First-principles data

formula	space group	functional	electrons per atom (filled shells, Ga 4p)	band centre from the Fermi level (filled shells, Ga 4p) [eV]	electrons per atom (filled shells, Ge 4s)	band centre from the Fermi level (filled shells, Ge 4s) [eV]	electrons per atom (filled shells, Ge 4p)	band centre from the Fermi level (filled shells, Ge 4p) [eV]
Zr3Fe3GaGe2	P-62m	r2SCAN	2.8	-2.89	1.3	-9.23	3.2	-3.09